{"compound": "niobium oxynitride (NbON)", "space_group": "I4₁md, #109", "method": "r²SCAN+rVV10", "remark": "without LO-TO splitting", "maximum zone-center phonon frequency (no LO-TO splitting) [1/cm]": 780}